Calculated properties

At the PBEsol level, a neutral Ag-on-Cu antisite in Au4AgCu2 (Pbam) (28-atom cell) shows a density of states within about 0.4 eV of the Fermi level of 0.313 states/eV per atom.